DFT results

When Li2CuPS4 in I-42m is calculated with MACE-MPA-0 (machine-learned potential), the B0 is 40 GPa.

When cubic Mo₇Ru in Im3̄m is calculated with PBEsol, the B0 is 284 GPa.

We ran PET-OMAD-S (machine-learned potential) on rhombohedral C₄Nb₂WZr in R3m and found that its B0 is 277 GPa.

When cubic Ge₆Ir₇Y₄ in Im3̄m is calculated with PBEsol, the B0 is 175 GPa.